Calculations on Mn on the Al site (Mn_Al) in w-AlN (charge 0, spin 2, about C3v symmetry, nucleus: Al with 4 N at 1.89 to 1.92 Å, 4.93 Å from the atom with the most spin) with r2SCAN on HSE06 geometries yield a ²⁷Al quadrupolar coupling constant of 2.76 MHz and a Voronoi atomic spin population ρ of 0.000 electrons.
With hybrid DFT (HSE06), we obtain for Zr on the Al site complexed with Y on the Al site (Zr_Al–Y_Al) in α-Al₂O₃ (charge -1, spin 1, about C1 symmetry, nucleus: Al with 6 O at 1.84 to 2.02 Å, 3.55 Å from the atom with the most spin) a ²⁷Al quadrupolar coupling constant of -7.47 MHz, a quadrupole asymmetry parameter of 0.23, a Voronoi atomic spin population ρ of 0.004 electrons, a site-projected net spin of s character (PAW sphere) of 0.002 electrons, an integrated p spin density inside the atomic PAW sphere of 0.002 electrons and a d-orbital spin population in the atom's PAW sphere of 0.001 electrons.